DFT results

spinel ZnGa2O4 [Fd-3m] / DFT (r2SCAN) / formation energy: -2.01 eV/atom
HfZrAs [No. 58] / DFT (r2SCAN) / total magnetic moment per atom: 0.00 μ_B/atom